{"compound": "pseudomorphic vanadium on nickel (110)", "method": "r2SCAN+rVV10", "remark": "this method missed its lab check on wetting; the program warned about an electronic state", "energy per atom to bury the first monolayer under the substrate's top layer [eV]": -0.32}